Simulation summary

| formula | space group | system | theory | remark | result | experiment |
|---|---|---|---|---|---|---|
| trigonal Se | P3121 | -0.75% biaxial strain in the (10-10) plane | HSE06+D3 | - | lattice constant c 4.863 Å; density 4.447 g/cm³; mean distance to the nearest neighbour 2.346 Å; shortest distance from Se to its first shell of neighbours 2.346 Å; longest distance from Se to its first shell of neighbours 2.347 Å | unstrained Se (trigonal A8, P3121): a = 4.364, c = 4.959 Å (298 K); unstrained Se (α, blue, hexagonal, P3121): density 4.79 g/cm³ (293 K) |
| monoclinic ordered Cd1.5Zn0.5CuO3 | C2 | - | MACE-MPA-0 (machine-learned potential) | - | bulk modulus 78 GPa | - |
| tetragonal CHfN3Ti3 | I4mm | - | SG4 | - | density of states within about 0.2 eV of the Fermi level 0.353 states/eV per atom | - |
| RbTlPdF3Br | Pm | -2% biaxial strain in the (001) plane | GGA-PBEsol | doubtful | mean electronic relative permittivity 3.495; long-wavelength refractive index (mean over directions) 1.870 | - |